SrCaVTaO6 (Pmmm); LDA (remark: doubtful: it includes the strain energy of another functional's geometry); ΔH_mix relative to Sr2VTaO6 (P4/mmm) and Ca2VTaO6 (P4/mmm): 1.359 meV atom⁻¹